- rearranged form of bare monoclinic HfO2(001), after replacing 5.7 O per nm² by 2 Cl each, reaction O(surface) + Cl2(g) → 2 Cl(surface) + 1/2 O2(g), 1.05 nm² cell: RPBE//r2SCAN+rVV10 (remark: not checked against measurements; a rebuilt layer, which a real surface needn't reach) integral reaction energy at this coverage, averaged from zero coverage -0.17 eV
- Mo(110) surface carrying 1.2 adsorbed sulfur atoms per nm², with no termination before adsorption, reaction 1/2 S2(g) → S(surface), 0.84 nm² cell: r2SCAN+rVV10 (remark: this method missed its lab check) integral reaction energy at this coverage, averaged from zero coverage -3.98 eV
- rearranged fluorinated m-ZrO₂(-111) with surface F, after 4.5 O/nm² are each replaced by 2 F, reaction O(surface) + 2 HF(g) → 2 F(surface) + H2O(g), 1.33 nm² cell: RPBE//r2SCAN+rVV10 (remark: not checked against measurements; a rebuilt layer, which a real surface needn't reach) integral reaction energy at this coverage, averaged from zero coverage -0.96 eV, mean energy change of the reaction on going from 3.0 nm⁻² to this coverage -0.97 eV
- initially bare InP(110) surface at HBr coverage of 2.0 nm⁻², reaction HBr(g) → HBr(surface, split or whole), 1.47 nm² cell: RPA@PBEsol//r2SCAN+rVV10 (remark: r2SCAN+rVV10 missed its lab check on metals) integral reaction energy at this coverage, averaged from zero coverage -1.68 eV
- F-adsorbed Si(100) (θ = 10.2 F/nm², clean starting surface: p(2×2), buckled dimers), reaction HF(g) → F(surface) + 1/2 H2(g), 1.18 nm² cell: rev-vdW-DF2//r2SCAN+rVV10 (remark: r2SCAN+rVV10 missed its lab check on metals; a rebuilt layer, which a real surface needn't reach) integral reaction energy at this coverage, averaged from zero coverage -1.69 eV
- initially bare Pt(110), after adsorbing 1.1 Cl per nm², reaction 1/2 Cl2(g) → Cl(surface), 0.87 nm² cell: RPBE//r2SCAN+rVV10 (remark: r2SCAN+rVV10 missed its lab check; its electronic state is in doubt; r2SCAN+rVV10's magnetism here may be an artefact) integral reaction energy at this coverage, averaged from zero coverage -1.59 eV
- initially bare AlN(10-10) surface at HF coverage of 9.7 nm⁻², reaction HF(g) → HF(surface, split or whole), 0.93 nm² cell: rev-vdW-DF2//r2SCAN+rVV10 (remark: not checked against measurements; a rebuilt layer, which a real surface needn't reach) integral reaction energy at this coverage, averaged from zero coverage -2.60 eV, mean energy change of the reaction on going from 6.5 nm⁻² to this coverage -0.96 eV
- Cu(110) surface carrying 8.4 adsorbed bromine atoms per nm², with no termination before adsorption, reaction HBr(g) → Br(surface) + 1/2 H2(g), 0.72 nm² cell: rev-vdW-DF2//r2SCAN+rVV10 (remark: r2SCAN+rVV10 missed its lab check) integral reaction energy at this coverage, averaged from zero coverage -1.33 eV
- Si₀.₅Ge₀.₅(100)-(2×1) with one H per dimer atom, after substituting F for 3.3 H per nm², reaction H(surface) + 1/2 F2(g) → F(surface) + 1/2 H2(g), 1.23 nm² cell: RPBE//r2SCAN+rVV10 (remark: r2SCAN+rVV10 missed its lab check on metals; one random arrangement of the alloy) integral reaction energy at this coverage, averaged from zero coverage -3.56 eV
- O-adsorbed Ge(100) (θ = 1.6 O/nm², clean starting surface: p(2×2), buckled dimers), reaction H2O(g) → O(surface) + H2(g), 1.28 nm² cell: RPBE//r2SCAN+rVV10 (remark: r2SCAN+rVV10 missed its lab check on metals; a rebuilt layer, which a real surface needn't reach) integral reaction energy at this coverage, averaged from zero coverage 0.35 eV
- surface-fluorinated α-Al₂O₃(0001) having 15.3 bridge-bonded F/nm² and then taking up 1.5 HF/nm², reaction HF(g) → HF(surface, split or whole), 1.37 nm² cell: HSE06//r2SCAN+rVV10 (remark: not checked against measurements; a rebuilt layer, which a real surface needn't reach) integral reaction energy at this coverage, averaged from zero coverage -0.39 eV, mean energy change of the reaction on going from 0.7 nm⁻² to this coverage -0.73 eV
- rearranged form of amorphous Si3N4 with NH2 and NH, after replacing 0.9 NH2 per nm² by Br, reaction NH2(surface) + HBr(g) → Br(surface) + NH3(g), 1.16 nm² cell: rev-vdW-DF2//r2SCAN+rVV10 (remark: not checked against measurements; its edge-sharing tetrahedra may be unusually reactive; one patch of a glass that a learned potential made) integral reaction energy at this coverage, averaged from zero coverage -0.49 eV